We ran HSE06 on RhCo₂Ru₂Al₅ (space group P4/mmm, #123) and found that its formation energy is -0.8 eV per atom.
When Y₆In₂N (space group Fm3̄m, #225) is calculated with PBEsol, the formation energy is -0.7 eV per atom.
We ran PBEsol on Pb₂Hg₃SnS₆ (space group P3m1, #156) (remark: without LO-TO splitting) and found that its highest zone-center phonon frequency is 239 cm⁻¹.
We ran PET-OMat-S (machine-learned potential) on Ti₄RuFe₃ (space group P4/mmm, #123) and found that its volume is 13 Å³ per atom.